DFT results

the product complex of the gas-phase protolysis TaCp(CO)4 + HBr → TaBr(CO)4 + CpH, singlet | ωB97X-D3(BJ) | Ta-C bond length (bond that breaks during the reaction) 2.31 Å | MBO(Ta–C) for the bond broken during the reaction 2.41 | H-Br bond length (bond that breaks during the reaction) 2.87 Å | MBO(H–Br) for the bond broken during the reaction 0.00 | Ta-Br bond distance (bond that forms during the reaction) 2.68 Å | MBO of the Ta–Br bond that forms in the reaction 0.78